Computed values

Calculations on tetragonal CuPdTi (I4mm) with r2SCAN yield an interband ε2 (0.5 eV) of 3.9, an interband ε2 (0.75 eV) of 22, an interband ε2 (1 eV) of 20, an interband ε2 (1.25 eV) of 20, an interband ε2 (1.5 eV) of 28 and an interband ε2 (2 eV) of 17. With r2SCAN, we obtain for monoclinic InMg3Ni (C2/m) an interband ε2 (3 eV) of 9.5 and an interband ε2 (5 eV) of 2.4. Calculations on Ta2Ga3Al4 (C2/m) with r2SCAN yield an interband ε2 (3 eV) of 27 and an interband ε2 (5 eV) of 16. With r2SCAN, we obtain for hexagonal Ba2Pt3Zn6 (P-62m) an interband ε2 (3 eV) of 11 and an interband ε2 (5 eV) of 4.5. With r2SCAN, we obtain for orthorhombic B6Dy2Ru (Pbam) an interband ε2 (0.5 eV) of 13, an interband ε2 (0.75 eV) of 8.1, an interband ε2 (1 eV) of 12, an interband ε2 (1.25 eV) of 14, an interband ε2 (1.5 eV) of 16 and an interband ε2 (2 eV) of 17. Calculations on orthorhombic Ga4LaSc2 (Immm) with r2SCAN yield an interband ε2 (3 eV) of 13 and an interband ε2 (5 eV) of 11. With r2SCAN, we obtain for orthorhombic CaSi4Y (Immm) an interband ε2 (3 eV) of 9.3 and an interband ε2 (5 eV) of 9.2. Calculations on tetragonal CInMoSc2 (P4/mmm) with r2SCAN yield an interband ε2 (0.5 eV) of 28, an interband ε2 (0.75 eV) of 35, an interband ε2 (1 eV) of 22, an interband ε2 (1.25 eV) of 18, an interband ε2 (1.5 eV) of 23 and an interband ε2 (2 eV) of 18.